At the LAK on r2SCAN geometries level, an In atom (bonded to 5 O; 3.42 Å from the defect) at interstitial H (charge -1; as H on metal; nearest metals Ga at 1.6 Å, In at 2.5 Å, In at 2.8 Å, In at 3.0 Å and Ga at 3.2 Å) in indium gallium oxide (amorphous, 2 In per 1 Ga) (remark: such values missed their lab check, which had only other elements; a learned potential made the glass; usually not the lowest form at this charge) shows a ¹¹⁵In nuclear quadrupole coupling constant (C_Q) of -125 MHz.

According to r2SCAN meta-GGA, F trapped at a vacancy of N in Ta5N6 (space group P63/mcm) (F next to 4 Ta and 4 N, including the vacancy's formation, F taken from HF with release of H2, removed N referred to the pure element) (remark: not checked against measurements; the real crystal is probably full of vacancies, unlike this ideal one) has a solution energy E_sol excluding zero-point energy of 2.36 eV and a ZPE-corrected solution energy of 2.30 eV.

At the transition-state theory on r2SCAN+rVV10 level, the etch step *AsH + HCl(g) → Cl (on 1 In) + *AsH-H (HCl splitting its H-Cl bond; once the site has reacted with 1 HCl) on bare (110)-oriented In0.5Ga0.5As substrate (1.46 nm² supercell) (remark: not checked against measurements; a barrierless path may exist; the alloy is an ordered stand-in) shows a log10 of the elementary-step rate per free surface site in s⁻¹ from the gas at p = 1 Torr and T = 250 °C of 2.3, a log10 of the elementary-step rate per free surface site in s⁻¹ from the gas at p = 1 Torr and T = 600 °C of 2.6, a base-10 logarithm of the first-order rate constant in s⁻¹ for reaction of the adsorbed reactant at 25 °C of -1.2, a base-10 logarithm of the first-order rate constant in s⁻¹ for reaction of the adsorbed reactant at 250 °C of 5.0 and a base-10 logarithm of the first-order rate constant in s⁻¹ for reaction of the adsorbed reactant at 600 °C of 8.3.

According to HSE06 ΔSCF on r2SCAN+rVV10 geometries, a surface O atom (bonded to N of the adsorbate; 1.7 Å above the adsorbate-free surface's top heavy atom) beside reacted NF3 (split into NO (with O from the slab, on O) and 3 × F (on In)) on C-type (bixbyite) In2O3(111) without adsorbates (adsorbate coverage of 0.56 per nm²) (remark: its lab check passed, but had no case like this; other products may be lower; less sure, as electrons probably drifted into a level that the hole pulls down) has an O 1s core ionization energy (relative to the vacuum level of the surface with no adsorbate, calibrated using one experimental peak) of 539.01 eV and a ΔBE(O 1s) vs. the substrate peak of 4.11 eV.

According to PBE0-D3(BJ) on r2SCAN+rVV10 geometries, one H2 molecule in a-SnO2 (remark: not checked against measurements; a learned potential made the glass; for the intact gas, which may also react with the glass) has a solution energy at the most stable site (relative to the free gas, negative if bound, median of 5 cells) of 0.09 eV.

According to r2SCAN+rVV10 on rescaled rev-vdW-DF2 geometries, W in place of one Si atom 5.1 Å below the Si/Ti-terminated Ti5Si3(0001) surface (remark: the same calculation in rev-vdW-DF2 missed its lab check on pure metals; the slab may have a lower magnetic state; run without spin, though it may be magnetic) has an E_f(W_Si) with respect to solid W and Si of 3.44 eV.

At the r2SCAN with HSE06 band edges level, the Pd_i defect in ordered Ga0.25Al0.75P (space group P-43m) (alloy with ordered site occupancies, growth conditions best suited to forming the defect, μ_Pd − μ_Pd(elemental) = -0.74 eV) (remark: a lower state may be missing; not checked against measurements) shows a defect formation energy at the valence band maximum (q = +2) of 1.41 eV, a defect formation energy at the valence band maximum (q = +1) of 1.50 eV, a defect formation energy at the valence band maximum (q = 0) of 1.61 eV and a ΔH_f (E_F = E_VBM + E_g/2) of 1.61 eV.

At the r2SCAN meta-GGA level, the Pb_Al defect in corundum (aluminium oxide) (ground-state structure at each charge state q) (remark: not checked against measurements) shows a lowest principal value of the force dipole tensor at defect charge q = +1, Fermi level at the top of the valence band (positive when it dilates the crystal) of 19.7 eV, a median eigenvalue of P_ij for q = +1 and E_F = E_v (positive = lattice expansion) of 19.7 eV and a largest principal elastic dipole component, q = +1, Fermi level referenced to and set at the VBM (positive sign for lattice dilation) of 22.8 eV.

At the LC-ωPBE-D3(BJ)/SMD//B3LYP-D4 level, H3PO4-mediated hydrolytic cleavage of the Si–Si bond of the silicon model cluster Si(SiH3)2F-SiH3 in water (with 3 extra explicit water molecules and 1 M etchant, via an associative route) (remark: this method missed its lab check) shows an overall free-energy barrier ΔG‡ (25 °C, largest climb from the reactants or any earlier minimum) of 123.9 kJ mol⁻¹ and a per-bond log10 TST rate (rate in s⁻¹) for 1 M etchant at T = 25 °C of -8.9.

According to rev-vdW-DF2, Nb in place of one Al atom 4.1 Å below the Al/Co-terminated CoAl(110) surface (remark: this method missed its lab check on pure metals) has an E_f(Nb_Al) with respect to solid Nb and Al of 0.89 eV.

According to r2SCAN meta-GGA, a P_C-Mg_Si pair in 4H-carborundum (on the quasi-cubic site of C and the quasi-cubic site of Si, net spin 2 μB at charge +1 and 1 μB at charge 0) (remark: the spin is unsure) has a mass-weighted structural difference ΔQ = (Σ m_i ΔR_i²)^½ between charge states +1 and 0 of 0.78 amu^½ Å and a peak atomic displacement for the +1/0 charge-state pair of 0.06 Å.

At the RPBE at r2SCAN's lattice level, a F_i-Zn_Ga pair in wurtzite gallium(III) nitride (q = 0, point group C1) (remark: the structure may be metastable in r2SCAN) shows a d(F–N) at the defect (72-atom host supercell, 1 k-point) of 1.545 Å.

According to rev-vdW-DF2 on r2SCAN+rVV10 geometries, one HF molecule in a-GeO2 (at the bottleneck of one simulation cell, centered 1.33 Å from the nearest atom of the unperturbed glass, shortest guest–host contact H···O 1.31 Å) (remark: not checked against measurements; a learned potential made the glass; the gas reacts beyond the saddle; one of the path's saddles is unconfirmed, so the barrier may be too low) has a bottleneck energy of the easiest permeation path through the glass, relative to the permeant in vacuum of 0.31 eV and a bottleneck energy of the easiest diffusion path through the glass, relative to the most stable site of 0.84 eV.

At the r2SCAN+rVV10 level, the reaction Ta(NMe2)5 → Ta(NMe2)4* + NMe2* (dissociative adsorption) on Pt(111) clean surface (surface cell area 1.07 nm²) (remark: this method missed its lab check on barriers; a higher saddle may lie on the way; crowded by its periodic images; its electronic state is in doubt; the saddle covers only a later part of the step; the saddle covers only part of the step; the saddle may be that of another motion) shows a reverse barrier of 0.18 eV.

At the r2SCAN with HSE06 band edges level, the Cd_Ca defect in fluorite calcium difluoride (best-case growth conditions for incorporation, μ_Cd = -5.32 eV and μ_Ca = -10.54 eV with the elemental standard states as zero) (remark: an unsure finite-size correction; not checked against measurements) shows a defect formation energy at the valence band maximum (q = -3) of 25.21 eV.

At the harmonic transition-state theory on optB88-vdW//rev-vdW-DF2 level, the Ru(C2H5)Cl(CO)3* + H* → RuCl(CO)3* + C2H6* step on the (110) surface of RuAl with mixed Al/Ru termination (remark: the same calculation in rev-vdW-DF2 missed its lab check on barriers; a ligand is bound by another atom than usual) shows a log10(k_f/s⁻¹) at 200 °C, per site at unit coverages of -5.9, a log10(k_f/s⁻¹) at 300 °C, per site at unit coverages of -2.2 and a log10(k_f/s⁻¹) at 400 °C, per site at unit coverages of 0.4.